Calculated properties

Calculations on RhAsS (Pmn21) with DFT (r2SCAN) yield a heat of formation of -0.72 eV/atom. With DFT (LDA), we obtain for SrNbF6 (Fm-3m) a heat of formation of -3.52 eV/atom. With vdW-DF-C09, we obtain for Ag8Sn2Sb (C2/m) (remark: doubtful: it includes the strain energy of another functional's geometry) a heat of formation of 0.13 eV/atom. With N12, we obtain for MoCr2InB4 (Pmmm) a heat of formation of -0.42 eV/atom. Calculations on ordered PdSe0.5S1.5 (P21) with MS2 (remark: doubtful: it includes the strain energy of another functional's geometry) yield a heat of formation of -0.27 eV/atom. Calculations on W2GaC (P63/mmc) with MS1 yield a heat of formation of 0.16 eV/atom. With PET-OMat-S (machine-learned potential), we obtain for Ni2CuGa (P4/mmm) a heat of formation of -0.27 eV/atom. Calculations on InPTe (C2/m) with rev-vdW-DF2 yield a heat of formation of -0.03 eV/atom. Calculations on Cs2NiF5 (P4/mmm) with hybrid DFT (HSE06) (remark: doubtful: it includes the strain energy of another functional's geometry) yield a heat of formation of -2.53 eV/atom. Calculations on CoNiAgCu (Pmm2) with DFT (LDA) yield a heat of formation of 0.29 eV/atom. Calculations on SrAg4Sn (F-43m) with DFT (r2SCAN) yield a heat of formation of -0.24 eV/atom. With WC, we obtain for ordered RuSi0.5Ge0.5 (P-3m1) (remark: doubtful: it includes the strain energy of another functional's geometry) a heat of formation of -0.44 eV/atom. With DFT-PBEsol, we obtain for BaIrRh2In4 (R-3m) a heat of formation of -0.31 eV/atom. With LAK, we obtain for Mg4HgS2Te3 (Cm) (remark: doubtful: it includes the strain energy of another functional's geometry) a heat of formation of -0.96 eV/atom. Calculations on Nb2Cu (I4/mcm) with SevenNet-l3i5 (machine-learned potential) yield a heat of formation of 0.07 eV/atom. With MS-PBEl, we obtain for Hf2C3 (Cmcm) a heat of formation of -0.08 eV/atom.